Simulation summary

CuLaTe (P6̄m2) by AM05+SOC -> volume 23.5 Å³ per atom